Calculated properties

Rh(111) with 9.1 F/nm² on the terrace, etch step *RhF2 + *F → RhF3(g) (the Rh is an adatom, and takes F from the terrace), 0.99 nm² supercell by rev-vdW-DF2//r2SCAN+rVV10 (remark: not checked against measurements; its electronic state is in doubt; r2SCAN+rVV10's magnetism here may be an artefact; the open-shell product is less sure) => reaction energy (to the separated products) 2.14 eV, desorption energy of the gaseous product 2.12 eV, desorption energy of the gaseous product (from its lowest adsorbed form found) 2.53 eV
H-transfer step from adsorbed CH2C(CH2)CH2O to the Ru(10-15) surface, CH2C(CH2)CH2O* → CH2C(CH)CH2O* + H* by optB88-vdW//rev-vdW-DF2 (remark: not checked against measurements) => reaction energy (each species adsorbed separately) 0.06 eV
CH3N(CH)CH(a) → CH3NCH(a) + CH(a), RhAl(110), Al/Rh termination by optB88-vdW//rev-vdW-DF2 (remark: not checked against measurements) => reaction energy (each species adsorbed separately) -0.20 eV
adsorbate reaction BCl* + H* ⟶ HCl* + B* on the (0001) surface of cobalt by r2SCAN+rVV10//rev-vdW-DF2 (remark: not checked against measurements) => reaction energy (each species adsorbed separately) 2.27 eV
clean strained Si(001)-(2×1), ε_∥ = +1.5%, reaction S (adatom) + Si (top layer) → S (top layer) + Si (adatom) (an adatom's exchange into the top layer), 2.44 nm² supercell by RPBE//r2SCAN+rVV10 (remark: not checked against measurements; a bare dimer is flat rather than buckled in some state; on this stretched face a flat dimer may be lower) => reaction energy 1.05 eV, reaction energy (to the product, at the best site found) 0.99 eV
amorphous SiO2 with 4.1 OH per nm², carrying the product of O-H* + MoCp2H2 → O-MoH(C5H5)2* + H2, reaction MoH(C5H5)2* + H2 → MoH2(C5H5)* + CpH, 1.45 nm² cell by r2SCAN+rVV10 (remark: not checked against measurements; one patch of a glass that a learned potential made; the precursor's own reaction is doubtful; the slab has a lower form) => reaction energy (from the separated reactants to the separated products) 2.04 eV
bare (110) face of molybdenum, reaction Mo(CO)6 → Mo(CO)5* + CO* at a full inhibitor layer of methanesulfonic acid (bound by MeSO3H → CH3SO3* + ½ H2; 5.9 per nm²), less one molecule per cell,, surface cell area 1.54 nm² by optB88-vdW//r2SCAN+rVV10 (remark: not checked against measurements; the reference layer relaxed to a lower form) => reaction energy (from the separated reactants to the adsorbed products) 0.02 eV
bare (110) face of tungsten, reaction HfCp(NMe2)3 → Hf(C5H5)(NMe2)2* + NMe2* (HfCp(NMe2)3 = (cyclopentadienyl)tris(dimethylamido)hafnium) at a full inhibitor layer of bis(dimethylamino)dimethylsilane (bound by SiMe2(NMe2)2 → SiC4H12N* + C2H6N*; 1.3 per nm²), surface cell area 1.48 nm² by r2SCAN+rVV10 (remark: not checked against measurements; the inhibitors move aside, over an unknown barrier) => reaction energy (from the separated reactants to the adsorbed products) 1.13 eV
reaction cyclo[C(CCH2)CCHCHCH]* → cyclo[CCCHCHCH]* + CH2C* on Si-terminated NiSi2(111) by rev-vdW-DF2 (remark: not checked against measurements) => reaction energy (each species adsorbed separately) 0.53 eV
the reaction Ta((CH3)3CN)(N(CH3)2)(NH)* → Ta((CH3)3CN)(HN(CH3)2)N* on N-terminated ε-TaN(10-11) by optB88-vdW//rev-vdW-DF2 (remark: this method puts whole depositions too far uphill) => reaction energy (each species adsorbed separately) 0.51 eV
surface decomposition of CH2NCH* to CHNCH* + H* on the Si termination of tetragonal-phase MoSi2(112) by rev-vdW-DF2 (remark: not checked against measurements; the surface itself rearranges) => reaction energy (each species adsorbed separately) 0.38 eV
the reaction Al(CH3CH(CH2)CH3)2(dmap)* → Al(CH3CH(CH2)CH3)(dmap)* + CH3CH(CH2)CH3* on Al/Ni-terminated NiAl(110), dmap: 1-dimethylamino-2-propoxide by optB88-vdW//rev-vdW-DF2 (remark: this method puts whole depositions too far uphill) => reaction energy (each species adsorbed separately) 0.04 eV
elementary step NH* → H* + N* on the Si-terminated (111) surface of C54-TiSi2 by RPBE//rev-vdW-DF2 (remark: not checked against measurements) => reaction energy (each species adsorbed separately) -0.04 eV
CH2CCHC* + O* → CHCCHC* + OH* on Ir(111) by RPBE//rev-vdW-DF2 (remark: not checked against measurements) => reaction energy (each species adsorbed separately) 0.45 eV
reaction Ru(acac)2(CO)2* → Ru(acac)2(CO)* + CO* on Al-terminated RuAl(100), acac: acetylacetonate by r2SCAN+rVV10//rev-vdW-DF2 (remark: this method puts whole depositions too far uphill) => reaction energy (each species adsorbed separately) -1.10 eV
clean Si(001)-2×1, with its top layer of Bi, reaction 2 Bi (top layer) → Bi2(g) + a dimer vacancy (desorption of a group V dimer) at the two atoms of one dimer (bare Bi and bare Bi), 2.36 nm² cell by r2SCAN+rVV10 (remark: not checked against measurements; for the first to leave a perfect terrace) => reaction energy (to the separated products) 3.80 eV
loss of one H atom from adsorbed C2H5 to the Al/Co-terminated CoAl(110) surface, leaving C2H4* and H* by RPBE//rev-vdW-DF2 (remark: not checked against measurements) => reaction energy (each species adsorbed separately) -0.54 eV
H-covered GaN(0001), reaction InCH3(g) + H* → InH(CH3)* (insertion in a surface bond) at a surface Ga atom, H on three top atoms in four, 1.05 nm² cell by r2SCAN+rVV10 (remark: not checked against measurements; other bonds change too) => reaction energy (from the separated reactants to the product) -2.21 eV
the reaction SiClOC(CH3)(CHC(CH3)(O))* → SiOC(CH3)(CHC(CH3)(O))* + Cl* on Si-terminated CoSi2(111) by optB88-vdW//rev-vdW-DF2 (remark: not checked against measurements) => reaction energy (each species adsorbed separately) 0.57 eV
clean Si(001)-2×1, reaction Ge (second layer) + Si (top layer) → Ge (top layer) + Si (second layer) (direct exchange between the top two layers; the two bonded atoms swap places directly, with no adatom or vacancy to help), 2.36 nm² cell by r2SCAN+rVV10 (remark: not checked against measurements; a bare dimer is flat rather than buckled in some state) => reaction energy -0.15 eV, reaction energy (to the product, at the best site found) -0.33 eV
decomposition of adsorbed SiHCl to adsorbed SiH and adsorbed Cl on silicon-terminated TiSi(210) (indexed with b < c < a) by rev-vdW-DF2 (remark: not checked against measurements) => reaction energy (each species adsorbed separately) 0.00 eV
loss of one H atom from adsorbed CH3CHCH3 to the Ni/Si-terminated NiSi(111) surface, leaving CH3CCH3* and H* by r2SCAN+rVV10//rev-vdW-DF2 (remark: not checked against measurements) => reaction energy (each species adsorbed separately) 0.29 eV
the reaction Ti(NH)I2* → TiI2* + NH* on N/Ti-terminated TiN(100) by RPBE//rev-vdW-DF2 (remark: this method puts whole depositions too far uphill) => reaction energy (each species adsorbed separately) 1.91 eV
reaction AlCpCl* → AlCl* + (Cp)* on Al-terminated θ-CuAl2(001) by rev-vdW-DF2 (remark: this method puts whole depositions too far uphill) => reaction energy (each species adsorbed separately) 0.04 eV